According to r2SCAN meta-GGA, TiVMn2S8 (P-1) (remark: doubtful: it includes the strain energy of another functional's geometry) has a formation energy referenced to the C2/m phases of TiMnS<sub>4</sub> and VMnS<sub>4</sub> of 4.812 meV atom⁻¹.